DFT results

Crystal, Space group, System, Theory, Remark, Result, observed
RbLiSnCl6, P312, at 4 GPa, r²SCAN, -, "min. optical phonon freq. at Γ (imag. as negative) 11.82 1/cm; orientationally averaged electronic relative permittivity ε_r,∞ 2.880; zero-frequency electronic refractive index (directional average) 1.697; optical anisotropy Δn (n_e − n_o) -0.048", -
Cd3 Hg2 Se5, #160, -, GGA-PBEsol, -, enthalpy of formation -0.42 eV per atom, -
Ag2 Na4 P1 Sb1, #38, -, MS1, doubtful, hole effective mass m_h* harmonically averaged over directions 0.347 m₀, -
K2 O6 Te1 Ti1, #225, -, r²SCAN, -, "min. optical phonon freq. at Γ (imag. as negative) 171.6 1/cm; orientationally averaged electronic relative permittivity ε_r,∞ 4.924; zero-frequency electronic refractive index (directional average) 2.219; optical anisotropy Δn (n_e − n_o) 0.000", -
Co2 Ge2 In1, #164, -, r²SCAN, -, density of states within about 0.2 eV of the Fermi energy 0.341 states/eV per atom, -
Y4Se5S, P-1, -, SCAN+rVV10, -, V/N 27.8 Å3/atom, -
Cd4 S4 Se1 Zn1, #160, "+3.6% biaxial strain in the (0001) plane, other dimensions held", GGA-PBEsol, without LO-TO splitting, highest-frequency Γ mode without LO–TO splitting 296 1/cm, -
SiGeC2, P-4m2, -, GGA-PBEsol, -, maximum phonon frequency at Γ (simulation cell) 790.8 1/cm; SiC–GeC mixing energy (F-43m endmembers as reference) 6.702 meV/atom, -
CdZn3TeSe3, Pm, -, HSE, -, calculated smallest direct gap 1.724 eV, -
Al3InN2PAs, P1, -, HSE, -, In4N2PAs–Al4N2PAs mixing energy (I-4 endmembers as reference) -1.807 meV/atom, -
Hg3 S1 Se2, #36, -, r²SCAN, -, lattice constant a 12.94 Å; b-axis lattice constant 7.462 Å; c lattice constant 7.049 Å; crystallographic density D_x 7.729 g cm⁻³; average nearest-neighbor distance 2.603 Å; average distance between Se and its 4 nearest neighbours 2.678 Å, -
Hg1 Na2 O2, #139, -0.5% uniaxial strain along [100], PET-OMAD-S+D3(BJ) (machine-learned potential), -, E_strained − E_unstrained 0.090 meV/atom; tension-positive uniaxial stress -0.376 GPa, -
HfSnTe4, I-4, -, GGA-PBEsol, -, G_H 6.47 GPa; Young's modulus (Voigt–Reuss–Hill average) 16.92 GPa; C11 18.76 GPa; C12 10.07 GPa; C13 13.36 GPa; C33 23.85 GPa, -
Zn2OS, Pmmn, -, evGW@r2SCAN, -, calculated E_gap 2.66 eV, ZnO0.5S0.5 (alloy): band gap = 2.6 eV (films by pulsed laser deposition and ALD)
Al1 N2 Sc1, #123, -0.8% biaxial strain in the (001) plane, PET-MAD-S 1.6 (machine-learned potential), without LO-TO splitting, highest-frequency Γ mode without LO–TO splitting 648 1/cm, -
Cs2 K1 Rb1 S2, #115, -, r²SCAN, -, "min. optical phonon freq. at Γ (imag. as negative) 40.09 1/cm; orientationally averaged electronic relative permittivity ε_r,∞ 3.119; zero-frequency electronic refractive index (directional average) 1.766; optical anisotropy Δn (n_e − n_o) 0.000", -
Cu2 Ni1 Sc3, #65, at 8 GPa, HSE, -, min. optical phonon freq. at Γ (imag. as negative) 53.28 1/cm, -
K2 Mg1 Te2, #72, -, r²SCAN, -, effective mass of electrons 0.26 m₀, -
PbHgBr2I2, C2/m, -, r2SCAN+rVV10, -, V/N 35.8 Å3/atom, -
S1 Se1 Sn1, #11, -, rev-vdW-DF2, -, calculated smallest direct gap 0.756 eV, -
Ag1 Al3 Si2 Y3, #189, -, r2SCAN+SOC, -, enthalpy of formation -0.65 eV per atom, -
As2 Ga4 In1 P3, #160, +1.5% uniaxial strain along [11-20], HSE, -, min. optical phonon freq. at Γ (imag. as negative) 45.83 1/cm, -
Cu3BiSe4, P-43m, -, PET-OMat-S (machine-learned potential), -, V/N 23.9 Å3/atom, -
C1 Ge1 Nb1 Zr1, #187, -, MACE-MPA-0 (machine-learned potential), -, bulk modulus K 178 GPa, -